Calculated properties

vdW-DF-cx gives Ru2IrNiSi8 (R3m) a density of states within about 0.4 eV of the Fermi energy of 0.392 states/eV per atom.
PBE predicts that In2B5AlN8 (P3m1) ((0001) biaxial strain, ε = +1%) has a density of states within about 0.4 eV of the Fermi energy of 0.051 states/eV per atom, a strain-induced change in total energy of 2.080 meV atom⁻¹ and an average of the two in-plane principal stresses (tension taken as positive) of 4.256 GPa.